{"formula": "N replacing O near the interface of an amorphous HfO2 layer on amorphous InGaZn4O7", "case": "6.5 Å deep in the a-InGaZn4O7 layer measured from interface 2, bonded to 1 Ga, 1 In and 2 Zn", "xc": "HSE06 hybrid DFT", "remark": "one site in one model; a metastable level; the glass itself may hold the carrier; includes a wider rearrangement of the stack; not converged with the cell's size; this method missed its lab check; includes rebonding", "vertical defect level above the valence band edge of amorphous InGaZn4O7, charge state +1 to +2 [eV]": 0.53, "E(q = +2, geometry of q = +1) − E(q = +2, relaxed geometry) [eV]": 1.55, "configuration coordinate displacement ΔQ for the +2/+1 transition [amu^½ Å]": 6.2}